Simulation summary

1. B diffusion along the Σ5 (310)[001] symmetric tilt grain boundary in bcc W: RPBE (remark: the same calculation in r2SCAN missed its lab check) segregation energy relative to the most stable site in bulk W (negative = favourable) -3.93 eV